First-principles data

Ca2Lu3Zn2N5 (space group I4/mmm) was studied in r²SCAN, where its magnetic moment per atom equals 0.00 μB per atom.